First-principles data

formula  system  method  remark  result
Ir(111) slab with a p(2×2) array of O adatoms in threefold fcc positions (¼ monolayer)  intact adsorbed ZrCp(NMe2)3, coverage = 0.98/nm2  r²SCAN on r²SCAN+rVV10 geometries  -  work function after adsorption 4.15 eV
bare W(110) slab  reaction C5H14NSi* + NH3 → SiMe3(NMe2) + NH2* at a full inhibitor layer of (dimethylamino)trimethylsilane (bound by SiMe3(NMe2) → SiC5H14N* + ½ H2; 2.0 per nm²), in-plane cell area 1.48 nm²  optB88-vdW//r²SCAN+rVV10  r2SCAN+rVV10 missed its lab check on layers' densities and losses  TS energy relative to separated reactants 0.82 eV; ΔEr for forming the adsorbed products from the non-interacting reactants -0.91 eV; overall energy change of reaction from isolated reactants to isolated products 0.05 eV; reaction energy for desorption of the gaseous product 0.95 eV